Simulation summary

amorphous GeSe, reaction Ge-Ge + NH3 → Ge-NH2 + H-Ge of one molecule with one Ge-Ge bond, at one 2.64 Å bond picked as typical, with the attacked Ge bonded to 2 Se and 1 Ge, and the leaving Ge to 2 Se and 2 Ge at angles of 109°, 111° and 131° to the bond by r2SCAN on r2SCAN+rVV10 geometries (remark: barely checked against measurements; a learned potential made the glass; other bonds change too; probably about 0.2 eV too low, to judge by coupled cluster on molecules; includes a lasting rearrangement of the glass) → transition state energy E_TS (referenced to the free gas and pristine glass) 2.54 eV
Si(111) with one F bonded to every outermost Si atom, etch step (*Si)SiF3 + Br(g) → *Si• + SiBrF3(g) (Br• breaking the last Si-Si back bond; once the site has reacted with 2 F2), 1.15 nm^2 surface supercell by HSE06-D3(BJ)//r2SCAN+rVV10 with a ωB97M-V cluster correction (remark: r2SCAN+rVV10 missed its lab check on barriers; an adsorbed atom starts beneath the surface; its electronic state is in doubt; semilocal DFT tends to lower or remove radicals' barriers; without the halogen atom's spin-orbit coupling) → transition-state energy vs. reactants at infinite separation 0.39 eV
bare rutile TiO2(110), ligand transfer O* + MoF6 → O-MoF5* + F*, which hands F to a top Ti atom (originally bonded to 5 O), 1.15 nm² cell by RPBE//r2SCAN+rVV10 (remark: not checked against measurements; a barrierless path may exist; sensitive to the slab's thickness) → transition-state energy vs. reactants at infinite separation 0.75 eV, reverse activation energy 1.34 eV
NH2-terminated α-cristobalite SiO2(101) at 4.9 NH2 nm⁻², etch step (*O)SiF3 + HF(g) + H2O(g) → *OH + H2O(g) + SiF4(g) (HF breaking the last Si-O back bond, with H2O as the proton's relay; once the site has reacted with 2 HF), supercell cross-section 1.63 nm² by r2SCAN+rVV10 (remark: this method missed its lab check on barriers; a higher saddle may lie on the way; a lower path may exist; the saddle covers only a later part of the step; the surface is metastable, as it has a lower form) → relative TS energy (separated reactants = 0) -0.63 eV
GeSe2 with an amorphous structure, reaction Se-Se + HCl → Se-Cl + H-Se of one molecule with one Se-Se bond, d(Se–Se) = 2.35 Å for a single typical bond, attacked Se: 1 Se, 1 Ge, leaving Se: 1 Se, 1 Ge, 99° to the bond by PBE0-D3(BJ) on r2SCAN+rVV10 geometries (remark: barely checked against measurements; a learned potential made the glass; other bonds change too; probably about 0.2 eV too low, to judge by coupled cluster on molecules) → transition state energy E_TS (referenced to the free gas and pristine glass) 1.35 eV, reaction barrier measured from the molecule's most stable state beside the bond 1.85 eV
Hf2Si2O5N2 with an amorphous structure, reaction Hf-N + HCl → Hf-Cl + H-N of one molecule with one Hf-N bond, at one Hf–N bond (2.12 Å) chosen for its low-lying transition state, where the attacked Hf has 3 O and 2 N neighbors and the leaving N has 1 Si and 2 Hf, at 99° and 135° to the bond by rev-vdW-DF2 on r2SCAN+rVV10 geometries (remark: barely checked against measurements; a learned potential made the glass; probably about 0.2 eV too low, to judge by coupled cluster on molecules; the search is unsure in glasses with a metal; the attacked bond doesn't fully break) → transition state energy E_TS (referenced to the free gas and pristine glass) 0.83 eV, reaction barrier measured from the molecule's most stable state beside the bond 0.44 eV
β-Si3N4(10-10) with 4.5 × 10¹⁴ NH2/cm² and 4.5 × 10¹⁴ NH/cm², etch step (*N)3Si(NH2) + HCl(g) → (*N)2SiCl(NH2) + *NH (HCl breaking the Si-N back bond), supercell cross-section 1.32 nm² by rev-vdW-DF2//r2SCAN+rVV10 (remark: r2SCAN+rVV10 missed its lab check on barriers; a higher saddle may lie on the way; the saddle covers only a later part of the step) → relative TS energy (separated reactants = 0) 0.68 eV
amorphous TiSi2O6, reaction Ti-O + NH3 → Ti-NH2 + H-O of one molecule with one Ti-O bond, at one 1.93 Å bond picked as typical, with the attacked Ti bonded to 5 O, and the leaving O to 3 Ti at angles of 92° and 128° to the bond by r2SCAN+rVV10 (remark: barely checked against measurements; a learned potential made the glass; other bonds change too; probably about 0.2 eV too low, to judge by coupled cluster on molecules; the search is unsure in glasses with a metal) → transition state energy E_TS (referenced to the free gas and pristine glass) 0.94 eV
amorphous Si40O40N18C10H14 cell representing SiOCN with 11 at.% H, reaction Si-C + HBr → Si-Br + H-C of one molecule with one Si-C bond, scission of a representative 1.84 Å bond, with 1 O and 3 C around the attacked silicon and 2 H and 2 Si around the leaving carbon, whose other bonds lie 105°, 109° and 114° from it by rev-vdW-DF2 on r2SCAN+rVV10 geometries (remark: barely checked against measurements; the glass is a bond-switching model; probably about 0.2 eV too low, to judge by coupled cluster on molecules; the highest of 2 saddles; a higher saddle may lie on the way) → transition state energy E_TS (referenced to the free gas and pristine glass) 2.40 eV, reaction barrier measured from the molecule's most stable state beside the bond 3.00 eV
Al2SiO5 with an amorphous structure, reaction Al-O + HBr → Al-Br + H-O of one molecule with one Al-O bond, one bond selected for low TS and product energies, r = 1.92 Å, CN(attacked Al) = 5 O, CN(leaving O) = 3 Al, angles to the bond at the leaving atom 124° and 127° by r2SCAN on r2SCAN+rVV10 geometries (remark: barely checked against measurements; a learned potential made the glass; probably about 0.2 eV too low, to judge by coupled cluster on molecules; the search is unsure in glasses with a metal) → transition state energy E_TS (referenced to the free gas and pristine glass) 0.17 eV, reaction barrier measured from the molecule's most stable state beside the bond 0.41 eV
Si40C44H60 model of a-SiC:H at 42 at% H, reaction Si-C + H2S → Si-SH + H-C of one molecule with one Si-C bond, at a representative 1.88 Å Si–C bond, with the attacked Si coordinated by 4 C, and the leaving C by 2 H and 2 Si at 107°, 108° and 111° to that bond by PBE0-D3(BJ) on r2SCAN+rVV10 geometries (remark: barely checked against measurements; the glass is a bond-switching model; probably about 0.2 eV too low, to judge by coupled cluster on molecules) → transition state energy E_TS (referenced to the free gas and pristine glass) 2.68 eV, reaction barrier measured from the molecule's most stable state beside the bond 2.99 eV
La2Si2O7 with an amorphous structure, reaction Si-O + HF → Si-F + H-O of one molecule with one Si-O bond, mean value for 2 representative bonds by PBE0-D3(BJ) on r2SCAN+rVV10 geometries (remark: barely checked against measurements; a learned potential made the glass; probably about 0.2 eV too low, to judge by coupled cluster on molecules; the search is unsure in glasses with a metal; many such bonds gave no path; the molecule may have easier ways to react; at some sites the attacked bond doesn't fully break) → transition state energy E_TS (referenced to the free gas and pristine glass) 0.79 eV
Si-rich a-SiN:H with 13 at.% H (Si52N56H16 model), reaction Si-H + HBr → Si-Br + H2 of one molecule with one Si-H bond, lowest value found among bonds of this type by r2SCAN+rVV10 (remark: barely checked against measurements; the glass is a bond-switching model; probably about 0.2 eV too low, to judge by coupled cluster on molecules; the molecule may have easier ways to react) → transition state energy E_TS (referenced to the free gas and pristine glass) -0.03 eV
La2Hf2O7 with an amorphous structure, reaction La-O + H2O → La-OH + H-O of one molecule with one La-O bond, one 2.5 Å bond taken as a low-product site, its attacked La bound to 7 O and its leaving O bound to 2 Hf and 1 La at 105° and 108° to the bond by rev-vdW-DF2 on r2SCAN+rVV10 geometries (remark: barely checked against measurements; a learned potential made the glass; other bonds change too; probably about 0.2 eV too low, to judge by coupled cluster on molecules; the search is unsure in glasses with a metal; the attacked bond doesn't fully break; the energy may include a settling of the glass) → transition state energy E_TS (referenced to the free gas and pristine glass) 0.00 eV
Zn2SiO4 with an amorphous structure, reaction Si-O + NH3 → Si-NH2 + H-O of one molecule with one Si-O bond, single site picked for low TS energy, d(Si–O) = 1.63 Å, attacked Si coordination 4 O, leaving O coordination 1 Si + 2 Zn, angles to the bond at that O = 112°, 141° by r2SCAN on r2SCAN+rVV10 geometries (remark: barely checked against measurements; a learned potential made the glass; other bonds change too; probably about 0.2 eV too low, to judge by coupled cluster on molecules; the search is unsure in glasses with a metal; the attacked bond doesn't fully break; includes a lasting rearrangement of the glass) → transition state energy E_TS (referenced to the free gas and pristine glass) 0.88 eV
amorphous Si2N2O with 1.7 NH2, 3.4 OH and 3.4 NH per nm², etch step (*N)(*O)2Si(NH2) + HF(g) + NH3(g) → (*N)(*O)2SiF + NH3(g) + NH3(g) (HF replacing NH2, with NH3 as the proton's relay), at the Si that starts bonded to O at 1.63, O at 1.64, N at 1.71 and N at 1.72 Å, whose 1.71 Å bond breaks, 1.18 nm² cell by RPBE//r2SCAN+rVV10 (remark: r2SCAN+rVV10 missed its lab check on barriers; a higher saddle may lie on the way; its edge-sharing tetrahedra may be unusually reactive; one patch of a glass that a learned potential made; one site of one small amorphous model; the saddle covers only a later part of the step; the saddle may be that of another motion; the surface is metastable, as it has a lower form) → relative TS energy (separated reactants = 0) -0.41 eV, overall reaction barrier, taken as the greatest climb from any state to a later one on the energy profile including desorption 0.53 eV
Si4O5N2 with an amorphous structure, reaction Si-O + H2 → Si-H + H-O of one molecule with one Si-O bond, one bond picked for low TS energy, r = 1.69 Å, attacked Si coordination: 3 N + 1 O, leaving O coordination: 2 Si, angle at leaving atom: 94° by rev-vdW-DF2 on r2SCAN+rVV10 geometries (remark: barely checked against measurements; a learned potential made the glass; other bonds change too; probably about 0.2 eV too low, to judge by coupled cluster on molecules) → transition state energy E_TS (referenced to the free gas and pristine glass) 1.51 eV, reaction barrier measured from the molecule's most stable state beside the bond 1.54 eV
bridged organosilica glass (SiCOH) with 25% CH2 and 75% O bridges (simulated as Si32C16O48H32), reaction Si-C + H2S → Si-SH + H-C of one molecule with one Si-C bond, for one 1.85 Å Si–C bond selected for low transition-state energy, attacked Si coordinated by 2 O and 2 C, leaving C by 2 H and 2 Si, at 106°, 111° and 114° to the breaking bond by r2SCAN+rVV10 (remark: barely checked against measurements; the glass is a bond-switching model; probably about 0.2 eV too low, to judge by coupled cluster on molecules) → transition state energy E_TS (referenced to the free gas and pristine glass) 1.77 eV, reaction barrier measured from the molecule's most stable state beside the bond 2.36 eV
monoclinic ZrO2(-111) with a bridging hydroxyl coverage of 4.5 OH/nm², reaction O-H* + TaCl5 → O-TaCl4* + HCl (first ligand exchange), periodic surface cell, 1.33 nm² by HSE06-D3(BJ)//r2SCAN+rVV10 (remark: r2SCAN+rVV10 missed its lab check on barriers; the saddle covers only part of the step) → saddle-point energy relative to the separated reactants -2.61 eV, energetic span of the reaction path, desorption included (largest rise from any state to a later one) 1.19 eV
organosilicate glass (SiCOH) with one methyl group to three Si (modelled as Si30C10O55H30), reaction Si-O + CH3OH → Si-OCH3 + H-O of one molecule with one Si-O bond, lowest found in a search over such bonds by r2SCAN+rVV10 (remark: barely checked against measurements; the glass is a bond-switching model; probably about 0.2 eV too low, to judge by coupled cluster on molecules) → transition state energy E_TS (referenced to the free gas and pristine glass) 0.25 eV
InGaZnO4 with an amorphous structure, reaction Ga-O + NH3 → Ga-NH2 + H-O of one molecule with one Ga-O bond, at a representative 1.84 Å Ga–O bond, with the attacked Ga coordinated by 4 O, and the leaving O by 2 Ga and 1 Zn at 111° and 113° to that bond by PBE0-D3(BJ) on r2SCAN+rVV10 geometries (remark: barely checked against measurements; a learned potential made the glass; other bonds change too; probably about 0.2 eV too low, to judge by coupled cluster on molecules; the search is unsure in glasses with a metal; the attacked bond doesn't fully break) → transition state energy E_TS (referenced to the free gas and pristine glass) 2.59 eV
hydroxylated β-Ga2O3(010) with 5.8 terminal and 5.8 bridging OH/nm², reaction O-H* + Sn(OMe)4 → O-Sn(OMe)3* + MeOH (first ligand exchange), periodic surface cell, 1.37 nm² by HSE06-D3(BJ)//r2SCAN+rVV10 (remark: r2SCAN+rVV10 missed its lab check on barriers; a higher saddle may lie on the way) → saddle-point energy relative to the separated reactants -2.15 eV, activation energy of the reverse reaction starting from the adsorbed products 0.02 eV
non-crystalline SiOₓ of composition x = 1.5 (Si44O66 cell), reaction Si-O + NH3 → Si-NH2 + H-O of one molecule with one Si-O bond, at one Si–O–Si linkage of 153°, 1.63 Å breaking bond selected for a low-energy final state, target Si bonded to 4 O, leaving O to 2 Si by r2SCAN+rVV10 (remark: barely checked against measurements; the glass is a bond-switching model; probably about 0.2 eV too low, to judge by coupled cluster on molecules) → transition state energy E_TS (referenced to the free gas and pristine glass) 0.81 eV, reaction barrier measured from the molecule's most stable state beside the bond 1.21 eV
low-k organosilicate glass (SiCOH) with a 1:1 CH3:Si ratio (Si22C22O33H66 supercell), reaction Si-CH3 + CH3OH → Si-OCH3 + CH4 of one molecule with one Si-CH3 bond, scission of a representative 1.84 Å bond, with 3 O and 1 C around the attacked silicon and 3 H and 1 Si around the leaving carbon, whose other bonds lie 110°, 111° and 112° from it by PBE0-D3(BJ) on r2SCAN+rVV10 geometries (remark: barely checked against measurements; the glass is a bond-switching model; probably about 0.2 eV too low, to judge by coupled cluster on molecules) → transition state energy E_TS (referenced to the free gas and pristine glass) 1.93 eV, reaction barrier measured from the molecule's most stable state beside the bond 1.96 eV